Calculated properties

compound	space group	case	theory	distance from P to its nearest atom (in the bulk) [Å]	Löwdin charge of P (in the bulk) [e]
Ir	Fm-3m	P on Ir's site at the 1/2⟨110⟩ 60° dislocation, Burgers vector 1/2⟨110⟩, line along ⟨110⟩, glide plane (111), one defect per 8.1 Å of line	DFT (PBEsol)	2.37	-0.07